* O4 V1 Y1 (I41/amd, no. 141): r2SCAN CBM shift per unit temperature at 300 K excluding lattice expansion -0.14 meV/K, fixed-lattice zero-point renormalisation of the conduction band edge -186 meV, electron–phonon renormalisation of the conduction band minimum at 300 K with fixed lattice parameters -203 meV
* Ga3VO7 (R3m): r2SCAN effective e33 along the optimum direction 0.55 C/m2, largest longitudinal piezoelectric modulus d 4.4 pC/N, largest shear piezoelectric strain coefficient 8.0 pC/N, absolute value of the hydrostatic piezoelectric charge coefficient 1.5 pC/N, effective g33 along the optimum direction 46.4 mV m/N, highest thickness coupling coefficient k_t² 1.5 %